DFT results

SevenNet-0 (machine-learned potential) gives Ti3CoPd2Ge3 (space group Amm2) an atomic volume of 15 Å3/atom.

DFT (LDA) gives tetragonal BaCuFTe (space group P4/nmm, #129) a formation energy from the elements of -2.0 eV atom⁻¹.

DFT-r2SCAN gives HfSnS4 (space group Imma) a hole effective mass m$_h$* harmonically averaged over directions of 0.708 m₀.

DFT-r2SCAN gives the (11-20) surface plane of rhombohedral C$_2$TaY (space group R-3m, #166) (film 4.9 angstroms in thickness) a surface energy of 2.9 J/m².

DFT-PBE predicts that the (110) surface plane of cubic Ru (space group Fm-3m, #225) (film 6.7 angstroms in thickness) has a work function of 4.4 eV. In experiments on Ru (hexagonal close packed, P63/mmc), the work function is 4.71 eV.

HSE03 gives a sheet of Sb2Se3 (space group Pnma) (2 layers) an electron affinity of 4.2 eV. When Sb2Se3 (Pnma) is measured, the electron affinity is 4.15 eV.

DFT-r2SCAN predicts that the (010) surface plane of orthorhombic As$_2$HfMo (space group Imm2, #44) (film 5.3 angstroms in thickness) has a calculated VBM–CBM gap of 0.0 eV.

PBE+D4 predicts that a neutral In-on-As antisite (next to 3 Ga and 1 In) in InGaAs2 (space group P3m1) (36-atom cell) (remark: doubtful) has a total magnetization of the cell of 0.221 μB and a highest spin moment of any atom of 0.073 μB.

DFT-PBEsol gives the neutral germanium vacancy ($\mathrm{V_{Ge}}$) in rhombohedral GeSi$_3$ (space group R-3, #148) (32-atom cell, Ge-rich growth conditions) (remark: doubtful: it includes the strain energy of another functional's geometry) a defect formation enthalpy ΔH$_f$ of 1.9 eV.

PBE+D3(BJ) predicts that a sheet of monoclinic AlNbTe$_4$ (space group P2/m, #10) (2 layers thick) has a work function of 5.0 eV.

PBE+D3(BJ) predicts that the (100) surface plane of monoclinic Ag (space group C2/m, #12) (film 10.3 angstroms in thickness) has a D(E) averaged from about 0.2 eV below to about 0.2 eV above E$_F$ of 0.275 states/eV per atom.

DFT-PBEsol gives the (100) surface plane of orthorhombic SeTi (space group Pnma, #62) (film 12.8 angstroms in thickness) (remark: doubtful: the cells may differ in a second way, such as a distortion that only some of them made, so their differences needn't come from the stated change) a D(E) averaged from about 0.2 eV below to about 0.2 eV above E$_F$ of 0.961 states/eV per atom.

MACE-MPA-0+D3(BJ) (machine-learned potential) predicts that ScAl3O6 (space group R3) has a stiffness matrix element C44 of 112.5 GPa, a ν$_{VRH}$ of 0.267, a longitudinal wave velocity of the polycrystalline aggregate of 9.612 km/s, a shear sound speed (polycrystalline) of 5.416 km/s and a Debye temperature from elastic constants of 854.3 K.

DFT-PBE predicts that the (11-20) surface of wurtzite InN (space group P63mc) (9.0 Å film) has an ionization energy of 5.3 eV.

WC predicts that Te substituting for Se in Cu3Se2 (space group Cm) (1 in 12) (remark: doubtful: it includes the strain energy of another functional's geometry) has an energy of substitution of 0.4 eV.

DFT-PBEsol predicts that N substituting for O (next to 1 Nb and 2 W) in WNbO4 (space group Cmmm) (25% N) has a cell length a of 6.906 angstrom, a cell parameter along the b axis of 6.897 angstrom, a c-axis length of 2.884 angstrom, a mean dopant-site bond length (CN = 3) of 1.986 angstrom and a volume change per atom of 1.003 %.

AM05 predicts that a neutral In vacancy in Na2Li4InSb (space group R-3m) (32-atom cell) has a D(E) averaged from about 0.4 eV below to about 0.4 eV above E$_F$ of 0.283 states/eV per atom.

PET-MAD-S 1.6+D3(BJ) (machine-learned potential) predicts that monoclinic In$_6$S$_3$SeTe$_2$ (space group Cm, #8) has a polycrystalline shear modulus in the Voigt-Reuss-Hill approximation of 14.76 GPa, an E$_{VRH}$ of 37.78 GPa, a highest Gamma-point phonon wavenumber of the calculated cell of 275.4 cm^-1, an energy of mixing ΔE$_{mix}$ (reference states: In$_2$SeS and In$_2$TeS, both in space group R3m) of -0.836 meV atom⁻¹ and a ν$_{VRH}$ of 0.280.

EAM (force field) predicts that the (110) surface plane of tetragonal CoFe$_2$Ni$_2$ (space group I4/mmm, #139) (film 3.5 angstroms in thickness) has a surface energy of 1.8 J/m².

revPBE gives CuAu-ordered AlGaN$_2$ a bulk modulus K of 182 GPa.

HSE06@PBE gives a sheet of rhombohedral CdP$_2$S$_6$Sn (space group R-3, #148) (1-layer) an electron affinity of 3.4 eV.

r²SCAN+rVV10 predicts that a (010) film of GaLi$_2$ (thickness: approx. 9 Å) (remark: doubtful) has a D(E) averaged from about 0.2 eV below to about 0.2 eV above E$_F$ of 0.400 states/eV per atom.

DFT-PBE gives the (110) surface plane of tetragonal Fe$_2$NiRu (space group P4/mmm, #123) (film 8.4 angstroms in thickness) a work function of 4.8 eV.

DFT-PBE predicts that the (001) surface of rock-salt ScN (space group Fm-3m) (4.5 Å film) has a surface energy of 1.2 J/m².